VFeCoGe (space group F-43m), same cell size and shape as VFeCoSi | r2SCAN | theoretical energy gap 0.00 eV
LiYS2 (space group I4_1/amd) | HSE06 | theoretical energy gap 2.95 eV
Ga2AlNP2 (space group I-4m2), -2.4% equibiaxial strain in (001) | LDA | theoretical energy gap 0.46 eV
InAl2N3 (space group Imm2), +3.6% biaxial strain in the (001) plane, other dimensions held | HSE06 | theoretical energy gap 2.65 eV